Simulation summary

[RPBE//rev-vdW-DF2] dissociation of adsorbed Al(CH₃)₂Cl into adsorbed Al(CH₃)Cl and CH₃ on I-precovered, Al-terminated θ-CuAl₂(001) (6.8 I/nm²), periodic surface cell of 1.46 square nanometres (remark: the saddle has no imaginary mode on a rigid slab; the surface itself rearranges; the layer rearranges into a higher form than its reference, and a lower one may exist; it binds differently on the clean surface): energy of the transition state less that on the clean surface, both relative to the gas = 2.51 eV